Crystal & Symmetry & Method & Remark & Result \\
\hline
NaOH·2H₂O & No. 25 & r2SCAN+rVV10 & or more & hole mass in the heaviest direction 50 mₑ \\
magnesium fluorozirconate & No. 63 & DFT (r2SCAN) & - & hole mass in the heaviest direction 16.48 mₑ; density-of-states mass of the holes 10.40 mₑ; holes' distance to the next band at their edge 0.09 eV; holes' least distance to the next band, among the states near their edge 0.00 eV; distance from the holes' edge to the other spin's 0.00 eV \\
double perovskite Ba₂ScNbO₆ & - & DFT (r2SCAN) & - & hole mass in the heaviest direction 2.08 mₑ; density-of-states mass of the holes 6.97 mₑ; holes' distance to the next band at their edge 0.00 eV; holes' least distance to the next band, among the states near their edge 0.00 eV \\
H₃Br₄O₂Cl & No. 1 & DFT (r2SCAN) & or more & hole mass in the heaviest direction 50 mₑ \\